Within GGA-PBE, a two-dimensional structure of 2H-tungsten(IV) telluride (2 layers) is found to have a VBM depth below vacuum of 4.57 eV.
ordered Ge0.125Si0.875 (P-43m) was studied in GGA-PBE, where its calculated max. energy gap near EF equals 0.393 eV and its calculated energy gap between occupied and unoccupied states equals 0.393 eV.
A C dopant on a B site (C_{B}) in Fe2AlB2 (Cmmm) (25% C) was studied in GGA-PBE, where its N(E) within ~0.4 eV of EF equals 0.460 states/eV per atom, its spin polarisation in the vicinity of the Fermi level equals -27.55 %, its net μ_spin per cell equals 5.056 μB and its largest on-site spin moment equals 1.272 μB.
thiospinel CuRh2S4 was studied in LDA (remark: doubtful: it includes the strain energy of another functional's geometry), where its formation enthalpy equals -0.60 eV per atom.
Within GGA-PBE, scandium(III) fluoride (ScF3) (R-3c) (remark: doubtful) is found to have a highest zone-center phonon frequency of the computed cell of 622.7 cm⁻¹.
The (010) surface of dicalcium stannate (Ca2SnO4) (Pbam) (4.8 Å film) was studied in GGA-PBEsol, where its E_surf equals 1.36 J m⁻².
the (100) Ga2AlPAs2 surface (I-4m2) (4.0 Å film) was studied in r²SCAN, where its electron affinity χ equals 3.68 eV.
Within GGA-PBEsol, the (010) ordered PtGe0.5Si0.5 surface (P21/m) (3.6 Å film) is found to have a vacuum work function of 4.89 eV.